First-principles data

Formula; System; Functional; Remark; Result
Ge–N bond cleavage in GeF3-NH2 (a cluster model of an oxidized germanium nitride surface) by HF in aqueous solution; associative pathway, 3 additional explicit waters, etchant concentration 1 mol/L; LC-ωPBE-D3(BJ)/SMD//B3LYP-D4; this method missed its lab check; "Gibbs energy of the fourth transition state relative to the separated reactants (Ge-N breaks and 3 H transfers, 25 °C) -2.3 kJ/mol; Gibbs energy of the product complex relative to the separated reactants (25 °C) -93.2 kJ/mol"
F⁻ attack on the Si-Si bond of SiF3-SiF3 in aqueous solution (silicon cluster model); associative pathway, 3 additional explicit waters, etchant concentration 1 mol/L; r2SCAN-D4/SMD//B3LYP-D4; "this method missed its lab check; in ωB97M-V/SMD it lies below a neighboring minimum, so is no barrier from that side"; "Gibbs energy of the fourth transition state relative to the separated reactants (H transfer, 25 °C) -50.5 kJ/mol; Gibbs energy of the fifth transition state relative to the separated reactants (Si-O forms and 2 H transfers, 25 °C) -47.6 kJ/mol"
hydrolytic cleavage of the silicon–oxygen bond of the SiO2 model compound SiF3-OSiH3 by H2O in an aqueous medium; microsolvated by 2 additional waters, in pure water, associative channel; ωB97M-V/C-PCM//B3LYP-D4; this method missed its lab check; "Gibbs energy of the fourth transition state relative to the separated reactants (Si-O breaks, 25 °C) 34.6 kJ/mol; Gibbs energy of the product complex relative to the separated reactants (25 °C) 32.4 kJ/mol"